Computed values

With rev-vdW-DF2, we obtain for orthorhombic hafnium titanium oxide (Hf3TiO8) in No. 47 a volume of 10.4 Å³/atom.